First-principles data

Q: What does RPBE give for an O vacancy near the interface of SiO2 on the polar faces of Al0.25Ga0.75N (5.9 Å into the amorphous SiO2 from interface 1, the metal face, (0001), of Al0.25Ga0.75N against SiO2, total charge 0, reaction: among the atoms of Si-Si + a free H atom, a step that forms Si-H) (remark: one path at one site in one model; not checked against measurements)?
A: The E_fin relative to the isolated neutral site and a free H atom is -2.71 eV.